DFT results

At the HISS level, interstitial O near the Al2SiO5/GaN(0001) interface (0.0 Å into the amorphous Al2SiO5 from interface 2, the N face, (000-1), of GaN against Al2SiO5, bonded to 1 Al + 3 Ga at charge +2, bonded to 1 Ga + 2 Si at charge -2) (remark: one site in one model; includes a wider rearrangement of the stack; the defect moves or rebonds away from this site; its depth differs with its charge; the same calculation in HSE06 missed its lab check) shows an E(+2/0) − EV, with EV of GaN of 1.74 eV.
At the TASK level, near-interface O vacancy in Al2O3/GaN(0001) (1.1 Å into the amorphous Al2O3 from interface 1, the Ga face, (0001), of GaN against Al2O3) (remark: one site in one model; a metastable level in HSE06; includes a wider rearrangement of the stack; a lower structure may be missing; the same calculation in HSE06 missed its lab check) shows an E(+2/+1) − EV, with EV of GaN of 1.96 eV.
According to r2SCAN, an interfacial N-vacancy–H complex in the coherently strained Al0.25Ga0.75N/GaN(0001) heterostructure (1.6 Å into the Al0.25Ga0.75N from interface 2, the N face, (000-1), of GaN against Al0.25Ga0.75N) (remark: one site in one model; a metastable level in HSE06; the same calculation in HSE06 missed its lab check) has an E(+1/0) − EV, with EV of GaN of 1.48 eV.
According to HSE06, an N vacancy near the Si3N4/polar-GaN interfaces (5.1 Å into the amorphous Si3N4 from interface 1, the Ga face, (0001), of GaN against Si3N4) (remark: one site in one model; a metastable level; includes a wider rearrangement of the stack; the carrier is trapped on other atoms nearby; its rebonding leaves an atom further out short of a bond; this method missed its lab check) has an E(+3/+2) − EV, with EV of GaN of 1.36 eV.
According to r2SCAN, S on N's site with added H near the interface of SiO2 on the polar faces of GaN (3.9 Å into the GaN from interface 1, the Ga face, (0001), of GaN against SiO2) (remark: one site in one model; a metastable level in HSE06; the same calculation in HSE06 missed its lab check) has an E(+1/0) − EV, with EV of GaN of 1.42 eV.
At the r2SCAN level, a Ga vacancy near the interface of HfO2 on GaN(0001) (6.1 Å into the GaN from interface 1, the Ga face, (0001), of GaN against HfO2, at a site bonded to 4 N) (remark: one site in one model; the same calculation in HSE06 missed its lab check) shows an E(0/-1) − EV, with EV of GaN of 0.88 eV.
At the TASK level, an H interstitial near the interface of pseudomorphic Al0.5Ga0.5N with GaN(0001) (6.3 Å into the Al0.5Ga0.5N from interface 1, the Ga face, (0001), of GaN against Al0.5Ga0.5N, bonded to 1 Ga + 1 N at charge +1, bonded to 1 Al + 2 Ga at charge -1) (remark: one site in one model; one charge is only metastable; the H stays a proton, with its electrons on the stack's own atoms; its depth differs with its charge; the same calculation in HSE06 missed its lab check) shows an E(+1/0) − EV, with EV of GaN of 3.58 eV.